formula; space group; case; method; result
triclinic AgH2SO5; P-1; -; r2SCAN meta-GGA; "lattice parameter along the a axis 5.223 Å; lattice parameter b 5.310 Å; c-axis length 7.757 Å"
cubic stannic sulfide; Fd-3m; point defect Cu_Sn, 25% Cu; r2SCAN meta-GGA; "lattice parameter along the a axis 10.23 Å; mean distance between the dopant and its 6 nearest neighbours 2.410 Å; per-atom volume change ΔV/V0 -5.924 %"